Computed values

Formula & Symmetry & Case & Functional & Result \\
\hline
barium lead niobium oxide (BaPbNb2O6) & P4/mmm & - & DFT (LDA) & N(E) within ~0.2 eV of EF 0.286 states/eV per atom \\
B4AlNAs4 & R3m & on the lattice of B4AlNP4 & DFT-PBEsol & mean nearest-neighbour distance 1.874 Å; As-site bond distance averaged over the first neighbor shell 1.970 Å \\
RhMg intermetallic & Pm-3m & on the lattice of RhAl & RPBE & N(E) within ~0.2 eV of EF 0.526 states/eV per atom; average Fermi velocity 6.795 10⁵ m/s \\
27R-SiC & - & -2.4% uniaxial strain along [1-100], other dimensions held & EDIP (force field) & elastic strain energy 8.369 meV per atom; applied uniaxial stress (σ > 0 for tension) -10.90 GPa \\